Crystal, Symmetry, Theory, Energy relative to the P4/mmm ordering with 33% unlike pairs [meV atom⁻¹]
orthorhombic Zr-Mn-Rh compound Zr2MnRh, Cmmm, RPA@r2SCAN, 27.17